The (102) face of mercury cadmium beryllium sulfide (HgCdBe2S4) in I-42m was studied in r2SCAN+rVV10, where its γ_surf equals 0.52 J/m2. Within r2SCAN+DMFT at 600 K with a fixed double counting and no 4f levels on trivalent Ce, paramagnetic, from the conductivity under 0.5 eV, cerium cobalt germanide (CeCo9Ge4) in I4/mcm is found to have a plasma energy from the DMFT conductivity integrated up to 0.5 eV of 4.25 eV. barium dysprosium zinc oxide (Ba5Dy8Zn4O21) in I4/m was studied in PBE0, of the electrons alone, at long wavelengths, where its birefringence equals 0.003 and its optical index n equals 1.990. CdAg2SiS4 in Pc was studied in r2SCAN meta-GGA, where its E_form equals -0.58 eV atom⁻¹. Within DD-r2SCANH, ErScB2O6 in R-3 (remark: 4f levels left out) is found to have a calculated E_g of 8.29 eV. ordered ZrSn0.125Si0.875 in P-1 was studied in r2SCAN meta-GGA, where its atomic volume equals 18.3 Å³/atom. Within r2SCAN+rVV10, the (010) face of magnesium cadmium zinc sulfide (Mg2CdZnS4) in Pmn21 is found to have an ionization energy of 6.72 eV. calcium zinc oxide (Ca2ZnO3) in P-3m1 was studied in r2SCAN meta-GGA, where its E_form equals -2.62 eV atom⁻¹. The (012) surface of Mo5Cr11 in Pm (no spin) was studied in DFT-LDA, where its γ_surf equals 3.60 J/m2. Within r2SCAN meta-GGA, the Sr-Au-Bi compound Sr2Au3Bi in P21/m is found to have a width of the hyperbolic energy window of 0.00 eV, a CIE 1976 a,b chroma of 0.0, a CIE L* of 75, a redness (a*) of 0.00, a b* component in CIE L*a*b* color space of 0.0 and a lowest principal plasma energy of 2.35 eV. Within HSE06 hybrid DFT, AgMg2AlS4 in Pmn21 is found to have a calculated E_g of 3.83 eV. Within r2SCAN+rVV10, averaged at 300 K, barium cadmium fluoride (BaCdF4) in Cmc21 is found to have an average hole effective mass of 2.12 mₑ. The (01-12) face of BaGe7P12 in R-3 was studied in r2SCAN+rVV10 (remark: may be polar), where its γ_surf equals 0.89 J/m2. Within r2SCAN, from the Fermi surface, hafnium cadmium carbide (Hf4CdC3) in P63/mmc is found to have a mean plasma energy ħω_p of 3.53 eV. Within r2SCAN+rVV10, barium thorium selenide (Ba2ThSe4) in Pbam is found to have a D_calc of 5.76 g/cm^3, an energy above the convex hull of competing phases of 19 meV per atom and a crystal binding energy relative to isolated atoms of 5.35 eV atom⁻¹. Within DFT (PBEsol), Pd4Cu in I4/mmm is found to have a total magnetic moment per atom of 0.00 Bohr magnetons per atom. The (114) face of calcium zinc germanide (CaZn2Ge2) in I4/mmm was studied in r2SCAN+rVV10, where its vacuum work function equals 3.96 eV. ordered Mg0.25Hg0.75Te in P-43m was studied in r2SCAN+rVV10, where its E_form equals -0.37 eV atom⁻¹. Within r2SCAN meta-GGA, the (110) face of gadolinium vanadium oxide (GdV2O4) in I41/amd is found to have a γ_surf of 1.57 J/m2. kesterite-type ZnAg2GeS4 was studied in r2SCAN meta-GGA, where its static k value equals 9.2. Ti3GeO8 in C222 was studied in r2SCAN meta-GGA, where its effective mass of electrons equals 1.05 mₑ. calcite-type InBO3 was studied in Boltzmann equation in r2SCAN, where its wave-like tunneling fraction of the lattice thermal conductivity at room temperature from the Boltzmann transport equation with r2SCAN equals 1.69 %, its r2SCAN Boltzmann-transport lattice thermal conductivity anisotropy (highest/lowest direction) at room temperature equals 1.01, its lowest directional κ_L at room temperature (r2SCAN, phonon BTE) equals 16.51 W/m·K, its mean relative phonon linewidth at room temperature (BTE, r2SCAN) equals 1.06 % and its r²SCAN-calculated mean κ_ph at room temperature equals 16.65 W/m·K. (CH9N6)(C2H3O2N6) in P-1 was studied in G0W0@r2SCAN, where its calculated minimum direct G0W0 band gap without excitonic effects equals 6.58 eV. NdBiO2Cl2 in P4mm was studied in r2SCAN meta-GGA, where its aa component of the lattice thermal conductivity tensor at room temperature (BTE with r2SCAN force constants) equals 4.53 W/m·K, its lattice thermal cond. κ_latt ∥ b (T = 300 K, r2SCAN, Boltzmann eq.) equals 4.53 W/m·K, its r2SCAN BTE lattice thermal conductivity along c at room temperature equals 1.17 W/m·K, its Λ at κ_cum/κ_L = 0.5 (r2SCAN phonon BTE, 300 K) equals 9.5 nm, its average lattice thermal conductivity κ_L at room temperature without isotope scattering (Boltzmann transport equation, r2SCAN) equals 3.45 W/m·K and its proportion of the scattering of heat-conducting phonons due to four-phonon processes at room temperature with the r²SCAN meta-GGA equals 7.7 %.